{"compound": "PtNb₂", "space_group": "P4/nmm", "method": "GGA-PBEsol", "electronic DOS in a window of about ±0.4 eV centered on the Fermi energy [states/eV per atom]": 0.807}
{"compound": "AgS", "space_group": "C2/m", "method": "DFT-LDA", "remark": "doubtful: it relaxed to a cell whose proportions differ from the given one's by over 8%", "electronic DOS in a window of about ±0.4 eV centered on the Fermi energy [states/eV per atom]": 0.458}
{"compound": "Al₄ZnCu", "space_group": "I4₁/amd", "method": "BEEF-vdW", "electronic DOS in a window of about ±0.4 eV centered on the Fermi energy [states/eV per atom]": 0.290}
{"compound": "Co₂Yb", "space_group": "I4₁/amd", "method": "PBEsol+SOC", "remark": "4f moments left out", "electronic DOS in a window of about ±0.4 eV centered on the Fermi energy [states/eV per atom]": 1.239, "max. atomic spin moment ms [μB]": 1.324, "maximum absolute site-resolved orbital moment m_orb [μB]": 0.107}
{"compound": "NiCo₃Si₂", "space_group": "P4̄m2", "method": "HSE", "electronic DOS in a window of about ±0.4 eV centered on the Fermi energy [states/eV per atom]": 0.502, "largest normal-mode wavenumber at the simulation cell's Brillouin-zone center [cm-1]": 435.1}
{"compound": "Al₄Pd₃CuZr₄", "space_group": "P2/m", "method": "r²SCAN", "electronic DOS in a window of about ±0.4 eV centered on the Fermi energy [states/eV per atom]": 0.654, "spin polarization ratio near the Fermi energy [%]": 13.26, "largest normal-mode wavenumber at the simulation cell's Brillouin-zone center [cm-1]": 430.5, "max. atomic spin moment ms [μB]": 0.678}
{"compound": "SrTaP2O8", "space_group": "C2/m", "system": "+1% biaxial strain in the (001) plane", "method": "DFT-LDA", "electronic DOS in a window of about ±0.4 eV centered on the Fermi energy [states/eV per atom]": 0.437}
{"compound": "ReNb₂ZrS₈", "space_group": "P3m1", "method": "HSE06+D3(BJ)", "electronic DOS in a window of about ±0.4 eV centered on the Fermi energy [states/eV per atom]": 0.309, "spin polarization ratio near the Fermi energy [%]": -33.93, "max. atomic spin moment ms [μB]": 0.528}
{"compound": "CaAuAgSi2", "space_group": "F222", "method": "HSE", "electronic DOS in a window of about ±0.4 eV centered on the Fermi energy [states/eV per atom]": 0.237}
{"compound": "Ru₆Zr₂HfSc₃", "space_group": "Immm", "method": "GGA-PBEsol", "electronic DOS in a window of about ±0.4 eV centered on the Fermi energy [states/eV per atom]": 0.516, "GH [GPa]": 85.67, "Young's modulus (Voigt–Reuss–Hill average) [GPa]": 222.6, "largest normal-mode wavenumber at the simulation cell's Brillouin-zone center [cm-1]": 289.5, "mixing energy relative to ScZrRu₂ and ScHfRu₂ in the Fm3̄m structure [meV atom⁻¹]": -0.145, "Poisson's ratio (Voigt–Reuss–Hill average)": 0.299}
{"compound": "B₅Al₂P₄As₃", "space_group": "R3m", "method": "rev-vdW-DF2", "electronic DOS in a window of about ±0.4 eV centered on the Fermi energy [states/eV per atom]": 0.096}
{"compound": "Cu3Ge", "space_group": "P4/mmm", "system": "on the lattice of Pd3Ge", "method": "GGA-PBEsol", "electronic DOS in a window of about ±0.4 eV centered on the Fermi energy [states/eV per atom]": 0.358}
{"compound": "GaAuZr", "space_group": "P6̄m2", "method": "r2SCAN+SOC", "electronic DOS in a window of about ±0.4 eV centered on the Fermi energy [states/eV per atom]": 0.298}
{"compound": "Zn₃Pd₃Mg₅Lu", "space_group": "Imm2", "method": "r²SCAN", "electronic DOS in a window of about ±0.4 eV centered on the Fermi energy [states/eV per atom]": 0.353}
{"compound": "Ta₈SiGe₃", "space_group": "P422", "method": "HSE", "electronic DOS in a window of about ±0.4 eV centered on the Fermi energy [states/eV per atom]": 0.445, "GH [GPa]": 109.8, "Young's modulus (Voigt–Reuss–Hill average) [GPa]": 282.9, "elastic tensor component C11 [GPa]": 339.1, "elastic tensor component C12 [GPa]": 173.3, "elastic tensor component C13 [GPa]": 168.7}
{"compound": "GaIn₃Sc₄Sr₄", "space_group": "I4mm", "method": "GGA-PBEsol", "electronic DOS in a window of about ±0.4 eV centered on the Fermi energy [states/eV per atom]": 0.778}
{"compound": "LiCuZn2", "space_group": "Immm", "method": "r²SCAN", "electronic DOS in a window of about ±0.4 eV centered on the Fermi energy [states/eV per atom]": 0.250}
{"compound": "Ti₆C₅", "space_group": "C2/m", "method": "optB86b-vdW", "electronic DOS in a window of about ±0.4 eV centered on the Fermi energy [states/eV per atom]": 0.316}
{"compound": "Cr₆Ta₃ZrHf₂", "space_group": "Cmmm", "method": "r2SCAN+rVV10", "electronic DOS in a window of about ±0.4 eV centered on the Fermi energy [states/eV per atom]": 0.884, "spin polarization ratio near the Fermi energy [%]": -75.31, "max. atomic spin moment ms [μB]": 1.751}
{"compound": "Pd₂CuCo₉", "space_group": "Immm", "method": "HSE12s", "remark": "doubtful: the cell isn't fully relaxed", "electronic DOS in a window of about ±0.4 eV centered on the Fermi energy [states/eV per atom]": 0.290, "spin polarization ratio near the Fermi energy [%]": -18.72, "max. atomic spin moment ms [μB]": 2.614}
{"compound": "Ta₂Ti₂SeS", "space_group": "Imma", "method": "r2SCAN+D3(BJ)-ATM", "electronic DOS in a window of about ±0.4 eV centered on the Fermi energy [states/eV per atom]": 0.521, "mixing energy relative to TiTaSe and TiTaS in the P4/nmm structure [meV atom⁻¹]": 4.131}
{"compound": "Ru₄NbTa₃", "space_group": "Imm2", "method": "SCAN", "electronic DOS in a window of about ±0.4 eV centered on the Fermi energy [states/eV per atom]": 0.774}
{"compound": "B2Al4N5As", "space_group": "P3m1", "method": "r2SCAN+D3(BJ)", "electronic DOS in a window of about ±0.4 eV centered on the Fermi energy [states/eV per atom]": 0.072}
{"compound": "Ba3CaIr2Ag2N2", "space_group": "Fmmm", "method": "r²SCAN", "electronic DOS in a window of about ±0.4 eV centered on the Fermi energy [states/eV per atom]": 0.372, "largest normal-mode wavenumber at the simulation cell's Brillouin-zone center [cm-1]": 846.6, "mixing energy relative to Ba₂IrAgN and Ca₂IrAgN in the P4/mmm structure [meV atom⁻¹]": 44.82}
{"compound": "InAl₂Ir₃Ru₃Zr₃", "space_group": "Imm2", "method": "GGA-PBEsol", "electronic DOS in a window of about ±0.4 eV centered on the Fermi energy [states/eV per atom]": 0.165, "largest normal-mode wavenumber at the simulation cell's Brillouin-zone center [cm-1]": 311.8, "mixing energy relative to ZrRuIrAl and ZrRuIrIn in the F4̄3m structure [meV atom⁻¹]": 3.374}
{"compound": "HfZr4WN6", "space_group": "P3m1", "method": "DFT-LDA", "electronic DOS in a window of about ±0.4 eV centered on the Fermi energy [states/eV per atom]": 0.347}
{"compound": "W₂V₃", "space_group": "Fmmm", "method": "optB88-vdW", "electronic DOS in a window of about ±0.4 eV centered on the Fermi energy [states/eV per atom]": 1.072}
{"compound": "Zr₂TiWS₈", "space_group": "C2/m", "method": "r2SCAN+D3(BJ)-ATM", "electronic DOS in a window of about ±0.4 eV centered on the Fermi energy [states/eV per atom]": 0.371}
{"compound": "Bi₃Cs₄SbN₄", "space_group": "Cm", "method": "r²SCAN", "electronic DOS in a window of about ±0.4 eV centered on the Fermi energy [states/eV per atom]": 0.622, "largest normal-mode wavenumber at the simulation cell's Brillouin-zone center [cm-1]": 2040, "mixing energy relative to CsBiN and CsSbN in the C2/m structure [meV atom⁻¹]": -0.947}
{"compound": "Hf2TeSe5", "space_group": "Pm", "method": "BEEF-vdW", "electronic DOS in a window of about ±0.4 eV centered on the Fermi energy [states/eV per atom]": 0.123, "mixing energy relative to HfSe₃ and HfTe₃ in the P21/m structure [meV atom⁻¹]": -6.444}
{"compound": "Cu₄CdCaO₆", "space_group": "Pmm2", "system": "+1.5% biaxial strain in the (100) plane", "method": "r²SCAN", "electronic DOS in a window of about ±0.4 eV centered on the Fermi energy [states/eV per atom]": 0.286, "E_strain [meV atom⁻¹]": 1.831, "average in-plane stress (σxx + σyy)/2 (tensile > 0) [GPa]": 1.632}
{"compound": "In₂Sc₆CN", "space_group": "Fm3̄m", "method": "WC", "electronic DOS in a window of about ±0.4 eV centered on the Fermi energy [states/eV per atom]": 0.358}